First-principles data

| Formula | System | Theory | Remark | Shortest bond length Mo-Mo [Å] | Longest bond length Mo-Mo [Å] | Bond length Mo-Al (to the adsorbate) [Å] |
|---|---|---|---|---|---|---|
| pristine Mo(110) | surface Mo atom (bonded to 10 Mo, and to Al of the adsorbate; 0.1 Å above the adsorbate-free surface's top heavy atom; one of 2 alike) beside intact adsorbed AlMe2Cl, surface coverage 0.89 nm⁻² | r²SCAN+rVV10 | at best metastable, as a reacted form is lower | 2.70 | 3.24 | 2.72 |